Computed values

Calculations on TaNbPt4Al10 (space group No. 65) with DFT (r2SCAN) (remark: doubtful: the cells may differ in a second way, such as a distortion that only some of them made, so their differences needn't come from the stated change) yield a ΔH_mix relative to NbPt2Al5 (I4/mmm) and TaPt2Al5 (I4/mmm) of 6.153 meV/atom.